First-principles data

Formula & Space group & Case & Theory & Remark & Result \\
\hline
glassy MgSiO3 & - & reaction Mg-O + NH3 → Mg-NH2 + H-O of one molecule with one Mg-O bond, at one 1.91 Å bond picked for a low transition state, with the attacked Mg bonded to 5 O, and the leaving O to 1 Si and 2 Mg at angles of 88° and 170° to the bond, in the product & r2SCAN+rVV10 & a learned potential made the glass; other bonds change too; the attacked bond doesn't fully break & distance from the attacked Mg to the leaving O 2.15 Å; distance from the attacked Mg to the molecule's N 2.07 Å; distance from the molecule's N to the transferred H 3.00 Å; distance from the leaving O to the transferred H 0.99 Å \\
amorphous In-Ga-Zn-O (In:Ga:Zn = 1:3:6) & - & Zn atom (neighbours O at 1.85, 1.90 and 1.94 Å; nearest metal Ga at 2.98 Å; 2.41 Å from the defect) at an O vacancy (charge +2; the missing O was bonded to 2 Ga and 1 Zn; nearest metals Ga at 1.6 Å, Ga at 2.0 Å, Zn at 2.4 Å, Ga at 3.3 Å and Zn at 3.3 Å) & HSE06 ΔSCF on r2SCAN geometries & not checked against measurements; a learned potential made the glass; includes a lasting rearrangement of the glass; without the cell's charged background, about 0.2 eV higher per unit of positive charge & core-level Zn 2p binding-energy shift (relative to its element's mean in the defect-free film) 1.19 eV \\
B-Ta2O5 & - & Pd atom occupying a Ta lattice site (Pd_Ta) & HSE & a further charge may be stable & highest stable charge 3 e; lowest stable charge -5 e \\
amorphous InGaO_x (In/Ga = 3/1) & - & Ga atom (with a share of the trapped electrons; neighbours O at 1.84, 1.85 and 2.01 Å; nearest metal In at 2.68 Å; 1.64 Å from the defect) at an O vacancy (charge 0; the missing O was bonded to 2 In and 1 Ga; nearest metals In at 1.6 Å, Ga at 1.6 Å, In at 2.3 Å, In at 3.2 Å and Ga at 3.5 Å) & r²SCAN & not checked against measurements; a learned potential made the glass; with the core hole its sign may differ & initial-state Ga 1s binding-energy shift (relative to its element's mean in the defect-free film) 0.24 eV; initial-state Ga 1s binding-energy shift (relative to the same atom without the defect) 0.32 eV \\
first transition state in water of acid Ge-O bond hydrolysis in Ge(OGeH3)2(OH)-OGeH3, cluster model of GeO2, with H3O⁺ & - & 3 further explicit waters, etchant at 1 mol/L, associative path; at this point: Ge-O forms and H transfer & ωB97M-V/SMD//B3LYP-D4 & - & Ge-O Wiberg bond order (bond to the leaving group) 0.58; intrinsic atomic orbital charge on the central Ge 1.73 e; intrinsic atomic orbital charge on the leaving O -0.81 e; Ge-O Wiberg bond order (forming bond) 0.20 \\
beta-Si3N4 & - & Ti atom occupying a Si lattice site adjacent to a P atom occupying a Si lattice site (Ti_Si–P_Si), charge 0, spin 1/2, about C1 symmetry, nucleus: Si with 4 N at 1.68 to 1.76 Å, 2.99 Å from the atom with the most spin & r2SCAN on HSE06 geometries & - & net spin on the atom (in its Voronoi cell) 0.017 electrons \\
Al-terminated θ-CuAl2(001)/TiN(001) coincidence interface with Mn on the Al site & - & one solute atom per 0.72 nm², matched at 1:4 surface cells, rotated by 0°, TiN strained by 0.3% and 0.3% & r²SCAN & not checked against measurements; an idealized interface, with no sites tried inside the TiN & free-surface segregation energy from a substitutional site in bulk CuAl2 (negative if bound) (solute on the CuAl2 fracture surface) -0.03 eV \\
glassy CaMgSi2O6 & - & one H2 molecule, at one cell's bottleneck, in a ring of 1 Ca, 2 Mg, 2 Si and 5 O atoms, centred 1.73 Å from the nearest atom of the undisturbed glass, closest contact H to O 1.81 Å & rev-vdW-DF2 on r2SCAN+rVV10 geometries & not checked against measurements; a learned potential made the glass & barrier to permeation (highest point of the easiest path through the glass, relative to the free gas) 1.45 eV; barrier to diffusion (highest point of the easiest path through the glass, relative to the lowest site) 1.38 eV \\
alpha-cristobalite SiO2 (101) surface carrying 4.9 × 10¹⁴ single silanols/cm² & - & band of the Hf-C stretch of CH bonded to two C and Hf (mixed with the skeletal bend at CH bonded to two C and Hf; 2 modes per cell) at the reacting site after the step O-H* + HfCp2Me2 → O-Hf(C5H5)2Me* + CH4, 1.6 nm² cell & GGA-PBEsol & such values missed their lab check in r2SCAN+rVV10; the product may have lower forms; less sure, as it couples to atoms that were held & harmonic wavenumber (intensity-weighted mean) 298 cm-1 \\
H-covered 4H-SiC(000-1) with one adatom bound to each topmost C & - & etch step H2O2(g) → H2O (near the surface, with no covalent bond to it) + O (on the site's neighbour Si and a further C), with the surface's Si-C parted (the first reaction of H2O2 near the C-Si back bond of (*Si)3CH), 0.98 nm² cell & HSE06-D3(BJ)//r2SCAN+rVV10 & a structure isn't fully relaxed; on the hexagonally stacked one of this polytype's two terraces & calculated gap of the thin slab with its surface states (at the transition state) 1.47 eV \\
Ta2C & P-3m1, no. 164 & Sn atom occupying a Ta lattice site (Sn_Ta) & RPBE on r2SCAN geometries & not checked against measurements & solution energy (against bulk Sn and bulk Ta) 3.37 eV \\
Cu(P(CH3)3)Cp adsorbed on Al/Cu-terminated θ-CuAl2(101) & - & - & detailed balance with unit sticking on optB88-vdW//rev-vdW-DF2 & the same calculation in rev-vdW-DF2 missed its lab check on binding energies; a bond is so stretched that an adsorbate may be little more than its pieces; some starts fell apart, so it may be short-lived & log10 of the desorption rate constant in s⁻¹ (200 °C) -1.5; log10 of the desorption rate constant in s⁻¹ (300 °C) 1.8; log10 of the desorption rate constant in s⁻¹ (400 °C) 4.1 \\